DFT results

formula	symmetry	method	E_f [eV atom⁻¹]
MoTa2N3	R32	MACE-MPA-0 (machine-learned potential)	-0.84